Within r²SCAN, ZnO (P63mc) with Re on 2.78% of the Zn sites (1.2×10²¹ cm⁻³) (periodic array of neutral dopants, at the undoped r2SCAN lattice, site symmetry 1, no spin-orbit coupling) (remark: not checked against measurements; another form is close in energy, and other methods may prefer it) is found to have an ε̄_d(min) − E$_V$ of the Re d level in the conduction band, minority spin of 3.42 eV, a minority-spin Re d conduction-band level bottom above the VBM of 2.52 eV, an upper edge of the minority-spin Re d resonance in the conduction band relative to the VBM of 4.56 eV, an occupancy of the minority-spin Re d resonance in the conduction band of 0.0 % and a share on Re of the minority-spin Re d level in the conduction band of 57 %.
Within TASK on r²SCAN geometries, InGaZnO$_4$ (space group R3m) doped with 1.4×10²¹ cm⁻³ Re on 11.1% of the Ga sites (host crystal with unmixed Ga and Zn layers at its undoped r2SCAN lattice constants, regularly spaced neutral dopants on sites with mirror symmetry only, without spin-orbit effects) (remark: not checked against measurements; another form is close in energy, and other methods may prefer it) is found to have an ε̄_d(min) − E$_V$ of the Re d level in the conduction band, minority spin of 4.99 eV, a minority-spin Re d conduction-band level bottom above the VBM of 4.60 eV, an upper edge of the minority-spin Re d resonance in the conduction band relative to the VBM of 5.37 eV, an occupancy of the minority-spin Re d resonance in the conduction band of 0.0 % and a share on Re of the minority-spin Re d level in the conduction band of 71 %.